First-principles data

Compound; Space group; Case; experiment; Theory; Remark; Result
B19 IrMo (001) surface; -; 4.8 Å film; -; vdW-DF-cx; -; density of states within about 0.2 eV of the Fermi energy 1.139 states/eV per atom
NbTaN2; P-6; B atom occupying a N lattice site, 1 in 18; -; PET-OMat-S (machine-learned potential); -; energy of substitution 2.68 eV
Cs2Pd2PtS4; Fmmm; -; -; PBEsol; doubtful; mh* (harmonic average over directions) 3.293 m₀
wurtzite indium monoantimonide (10-10) surface; -; 16.2 Å film; InSb (F-43m): ionisation energy = 4.8 eV (photoemission threshold); LAK; -; ionization potential 4.68 eV